First-principles data

Li6S2HI (C2), +1.5% (001) biaxial strain by PBEsol => hole effective mass (harmonic mean over directions) 1.143 m0, energy difference ΔE with respect to the unstrained lattice 1.113 meV atom⁻¹, average in-plane normal stress (+ tensile, − compressive) 0.736 GPa
ordered Mg2Sn0.5Si0.5O4 (F-43m) by PBE (remark: doubtful) => hole effective mass (harmonic mean over directions) 3.459 m0
Sc2InAl3Mg3O12 (Cm), +0.5% (001) biaxial strain by PBEsol (remark: doubtful) => hole effective mass (harmonic mean over directions) 2.351 m0
LiAsO2 (P4mm) by LDA (remark: doubtful) => hole effective mass (harmonic mean over directions) 0.913 m0
BaPbHf2O6 (Pmm2) by PBE (remark: doubtful) => hole effective mass (harmonic mean over directions) 1.640 m0
AlB3N4 (Imm2), at 3 GPa by r2SCAN (remark: doubtful) => hole effective mass (harmonic mean over directions) 1.085 m0
In2GaAlP4 (R3m), +2.4% uniaxial strain along [11-20] by TPSS => hole effective mass (harmonic mean over directions) 0.199 m0